Simulation summary

formula & symmetry & functional & remark & result \\
\hline
ordered AgGaSe$_{0.5}$S$_{1.5}$ & C2 & MACE-MPA-0 (machine-learned potential) & - & highest zone-center phonon frequency of the computed cell 317.4 1/cm; mixing enthalpy with respect to I$\bar{4}$2d AgGaS$_2$ and I$\bar{4}$2d AgGaSe$_2$ 5.449 meV atom⁻¹ \\
AlSb & F$\bar{4}$3m & DFT (LDA) & - & highest zone-center phonon frequency of the computed cell 346.7 1/cm \\
Si2Te3S & C2 & DFT-PBEsol & - & highest zone-center phonon frequency of the computed cell 470.7 1/cm; mixing enthalpy with respect to I$\bar{4}$2d SiS$_2$ and I$\bar{4}$2d SiTe$_2$ 21.60 meV atom⁻¹ \\
BaPb$_2$Zr$_2$TiO$_9$ & P3m1 & MACE-MPA-0+D3(BJ) (machine-learned potential) & - & highest zone-center phonon frequency of the computed cell 777.5 1/cm \\
GeHfSiO$_6$ & P2 & SevenNet-l3i5 (machine-learned potential) & - & highest zone-center phonon frequency of the computed cell 1055 1/cm \\
ordered Ba$_{0.5}$Sr$_{1.5}$ZrO$_4$ & Amm2 & rigid-ion Morse (force field) & - & highest zone-center phonon frequency of the computed cell 964.1 1/cm \\
Pb4Sn4S4Te3Se & R3m & DFT-PBE & - & highest zone-center phonon frequency of the computed cell 167.9 1/cm; mixing enthalpy with respect to R3m PbSnSSe and R3m PbSnSTe 5.215 meV atom⁻¹ \\
ordered PbGeSeS$_{0.5}$Te$_{1.5}$ & Cm & PET-MAD-S 1.6 (machine-learned potential) & doubtful: it relaxed to a cell whose proportions differ from the given one's by over 8% & highest zone-center phonon frequency of the computed cell 327.1 1/cm \\
ScAlO$_3$ & R$\bar{3}$c & MACE-MPA-0 (machine-learned potential) & - & highest zone-center phonon frequency of the computed cell 731.5 1/cm \\
GeSc$_2$S$_4$ & I$\bar{4}$m2 & MACE-MPA-0 (machine-learned potential) & - & highest zone-center phonon frequency of the computed cell 282.8 1/cm \\
ordered MgSn$_{0.5}$Ge$_{0.5}$O$_3$ & R3 & MACE-MPA-0 (machine-learned potential) & - & highest zone-center phonon frequency of the computed cell 676.9 1/cm \\
ordered LiZnAs$_{0.75}$P$_{0.25}$ & P$\bar{4}$3m & DFT (LDA) & - & highest zone-center phonon frequency of the computed cell 393.4 1/cm; mixing enthalpy with respect to F$\bar{4}$3m LiZnP and F$\bar{4}$3m LiZnAs 3.343 meV atom⁻¹ \\